CoAl$_{6}$ [Cmcm, no. 63] / r²SCAN / EFG V$_{zz}$ (Co) 1.45 ×10²¹ V/m² / EFG asymmetry (Co) 0.85 / absolute value of the nuclear quadrupole coupling constant of cobalt 14.7 MHz / highest ν$_{NQR}$(Co) 2.91 MHz
La$_{2}$MnFeO$_{6}$ [C2/m, no. 12] / r2SCAN+U / average Bader charge of La 2.15 e / average Bader charge of Mn 1.80 e / average Bader charge of Fe 1.90 e / average Bader charge of O -1.33 e